DFT results

Calculations on CrZr2TaC4 (Cmmm) with r²SCAN yield a lattice constant a of 6.407 Å, a lattice constant b of 9.051 Å and a lattice constant c of 3.236 Å.
With r²SCAN, we obtain for a manganese atom occupying a copper lattice site (Mn_Cu) in 2H-CuScO2 (1 in every 8 substituted) a lattice constant a of 3.216 Å, a lattice constant c of 11.40 Å, a mean distance from the doped site to its 2 nearest neighbours of 1.865 Å and a change in volume per atom of 0.470 %.
Calculations on As substituting for Te (site 5 of 5) in Bi2Sb2STe5 (Cm) (1 in 15) with r2SCAN+D3(BJ) yield a lattice constant a of 7.368 Å, a lattice constant b of 4.231 Å, a lattice constant c of 20.37 Å, a mean distance from the doped site to its 3 nearest neighbours of 2.743 Å and a change in volume per atom of -2.021 %.
Calculations on a zinc atom occupying a gallium lattice site (Zn_Ga) in tetragonal ordered In0.2Ga0.8P (I-4) (1 in every 12 substituted) with r²SCAN yield a lattice constant a of 8.766 Å, a lattice constant c of 5.518 Å, a mean distance from the doped site to its 4 nearest neighbours of 2.360 Å and a change in volume per atom of -0.208 %.
With r²SCAN, we obtain for rhombohedral Cr6Ta7 (R-3m) a lattice constant a of 4.934 Å, a lattice constant c of 28.01 Å, a density of 13.32 g/cm³, a mean distance to the nearest neighbour of 2.592 Å and a shortest distance between two atoms of 2.411 Å.
Calculations on a zinc atom occupying a cadmium lattice site (Zn_Cd) (site 1 of 5) in monoclinic HgCd5S3Se3 (Cm) (1 in every 15 substituted) with r²SCAN yield a lattice constant a of 15.65 Å, a lattice constant b of 4.240 Å, a lattice constant c of 10.07 Å, a mean distance from the doped site to its 4 nearest neighbours of 2.434 Å and a change in volume per atom of -1.323 %.
With HSE, we obtain for Ga substituting for Al (site 1 of 4) in In2Al4As3Sb3 (Cm) (6.25% Ga) a lattice constant a of 22.30 Å, a lattice constant b of 4.280 Å, a lattice constant c of 7.419 Å, a mean distance from the doped site to its 4 nearest neighbours of 2.569 Å and a change in volume per atom of 0.016 %.
Calculations on a magnesium atom occupying a silver lattice site (Mg_Ag) (5-fold site) in triclinic Mo2Ag2O7 (1 in every 8 substituted) with r²SCAN yield a lattice constant a of 6.011 Å, a lattice constant b of 7.591 Å, a lattice constant c of 7.512 Å, a mean distance from the doped site to its 5 nearest neighbours of 2.077 Å and a change in volume per atom of 0.144 %.
With r²SCAN, we obtain for As substituting for Sn in K2CdSn (Cmcm) (1 in 8) a lattice constant a of 10.79 Å, a lattice constant b of 8.635 Å, a lattice constant c of 6.338 Å, a mean distance from the doped site to its 2 nearest neighbours of 2.651 Å and a change in volume per atom of -2.638 %.
With r²SCAN, we obtain for tetragonal BiSn2Ga2 (P4/mbm) a lattice constant a of 8.638 Å, a lattice constant c of 3.358 Å, a density of 7.765 g/cm³, a mean distance to the nearest neighbour of 3.064 Å and a shortest distance between two atoms of 3.022 Å.
Calculations on a sulfur atom occupying a nitrogen lattice site (S_N) (site 5 of 6) in trigonal NbZr4HfN6 (P3m1) (1 in every 18 substituted) with r²SCAN yield a lattice constant a of 3.245 Å, a lattice constant c of 15.92 Å, a mean distance from the doped site to its 6 nearest neighbours of 2.518 Å and a change in volume per atom of 2.965 %.
With r²SCAN, we obtain for a silver atom occupying an indium lattice site (Ag_In) in cubic InAs (F-43m) (1 in every 16 substituted) a lattice constant a of 6.089 Å, a mean distance from the doped site to its 4 nearest neighbours of 2.549 Å and a change in volume per atom of -0.875 %.